DFT results

LaYScGa2 (No. 22) by PET-MAD-S 1.6 (machine-learned potential) → energy of mixing from LaSc2Ga2 and LaY2Ga2 in the I4/mmm structure 10.14 meV/atom